Simulation summary

With DFT-PBEsol, we obtain for Al3 Cu2 Rh1 Zr3 [P-62m, hexagonal] an electron-phonon resistivity at 300 K of 59 μΩ-cm. Calculations on Al1 Ge1 Ru4 Zn2 [P4/mmm, tetragonal] with DFT-PBEsol yield an electron-phonon resistivity at 300 K of 13 μΩ-cm.